Simulation summary

| Formula | Case | Theory | Remark | Result |
|---|---|---|---|---|
| H-covered Si(001)-2×1 | reaction BCl3(g) + H* → BCl2* + HCl(g) (exchange with a surface group; the two bonds swap partners) at a surface Ge atom next to Si, 2.36 nm² cell | ωB97M-V//r2SCAN+rVV10 with a CCSD(T) cluster correction | not checked against measurements | activation barrier from the adsorbed state 1.61 eV; transition state energy with respect to the isolated reactants 1.30 eV; barrier for the back reaction of the adsorbed products 1.07 eV; energetic span of the reaction path, desorption included (largest rise from any state to a later one) 1.61 eV |
| Si(100)-(2×1), with one NH2 and one H on each dimer, and every NH2 on the same side of the row | reaction N-H* + Si2Cl6 → N-Si(SiCl3)Cl2* + HCl (first ligand exchange; SiCl3 = trichlorosilyl), 1.18 nm² cell | RPBE//r2SCAN+rVV10 | r2SCAN+rVV10 missed its lab check on barriers | E<sub>a</sub> (from the adsorbed state) 0.31 eV; E<sub>TS</sub> relative to the separated reactants 1.36 eV; transition-state energy relative to the adsorbed products 0.66 eV; overall barrier for reaction and desorption, taken as the largest uphill energy difference from any earlier to any later state 1.36 eV |
| α-quartz SiO<sub>2</sub>(0001) slab at a geminal hydroxyl coverage of 9.7 OH/nm² | etch step (*O)2Si(OH)2 + HCOOH(g) → (*O)Si(OCHO)(OH)2 + *OH (HCOOH breaking the Si-O back bond), supercell cross-section 1.44 nm² | HSE06-D3(BJ)//r2SCAN+rVV10 with a CCSD(T) cluster correction | r2SCAN+rVV10 missed its lab check on barriers | energy barrier from the adsorbed reactants to the transition state 2.28 eV; barrier height relative to the separated reactants 1.71 eV; backward activation energy E<sub>a</sub>,b 0.50 eV |
| amorphous Al<sub>2</sub>O<sub>3</sub> surface bearing 7.2 OH groups per nm² | reaction [C5H7O2]* + Mo(NtBu)2(NMe2)2 → NMe2* + [C5H7O2]Mo(NtBu)2(NMe2) (Mo(NtBu)2(NMe2)2 = bis(tert-butylimido)bis(dimethylamido)molybdenum) at a full inhibitor layer of acetylacetone (enol) (bound by Hacac + OH* → C5H7O2* + H2O; 3.6 per nm²), simulation cell cross-section 1.11 nm² | optB88-vdW//r2SCAN+rVV10 | not checked against measurements; a lower path may exist; crowded by its periodic images; from a constrained structure, not a true saddle; one patch of a glass that a learned potential made; the slab has a lower form | E<sub>a</sub> from the adsorbed state 6.28 eV |
| Ge(100) (2×1) reconstructed surface with every dimer atom capped by one H | reaction Ge-H* + PH3 → Ge-PH2* + H2, simulation cell cross-section 1.28 nm² | rev-vdW-DF2//r2SCAN+rVV10 | r2SCAN+rVV10 missed its lab check on barriers | E<sub>a</sub> from the adsorbed state 1.93 eV; TS energy relative to separated reactants 1.72 eV |
| bare anatase TiO2(101) | etch step Br2(g) → Br (on 1 O) + Br (on 1 Ti) (Br2 breaking its Br-Br bond), 1.16 nm² cell | rev-vdW-DF2//r2SCAN+rVV10 | not checked against measurements; a lower path may exist | energy barrier from the adsorbed reactants to the transition state 1.11 eV; barrier height relative to the separated reactants 0.66 eV; backward activation energy E<sub>a</sub>,b 0.31 eV; E<sub>a</sub>,overall (largest value of later-state energy minus earlier-state energy) 1.11 eV |
| β-Si<sub>3</sub>N<sub>4</sub>(0001) with 6.0 × 10¹⁴ OH/cm² and 6.0 × 10¹⁴ NH/cm² | etch step (*N)2(*NH)SiF + HF(g) + HF(g) → (*N)2SiF2···*NH2 + HF(g) (HF adding across the Si-N back bond (to *NH), with a second HF as the proton's relay), supercell cross-section 1.50 nm² | HSE06-D3(BJ)//r2SCAN+rVV10 | r2SCAN+rVV10 missed its lab check on barriers; a higher saddle may lie on the way; the surface is metastable, as it has a lower form | energy barrier from the adsorbed reactants to the transition state 0.82 eV; barrier height relative to the separated reactants -0.18 eV; reverse barrier height (from an intermediate state) 0.19 eV; overall reaction barrier, taken as the greatest climb from any state to a later one on the energy profile including desorption 1.34 eV |